crystal & symmetry & case & method & remark & result \\
\hline
InTeS(001) surface & P2$_1$/c & InTeS-terminated, with InTeS beneath & r2SCAN+rVV10 & - & specific surface energy 0.41 J m-2 \\
InAl$_7$N$_8$ & Cm & Sn$_{In}$, in equilibrium with the phases into which the crystal would decompose & r2SCAN with HSE06 band edges & further charges may be stable & defect formation energy at mid-gap 0.05 eV \\
Al$_2$WO$_6$(0001) surface & P-31m & terminated by a half-occupied layer of Al, with 3 O beneath & r2SCAN & - & calculated surface bandgap E$_g$ 2.82 eV \\
LaAsO & P21/m & (001) surface, ending in La over O and, on the other side, ending in As over As & r2SCAN & - & γ$_{avg}$ 0.93 J m-2; tensile surface stress averaged over both faces and all in-plane directions 0.2 N/m \\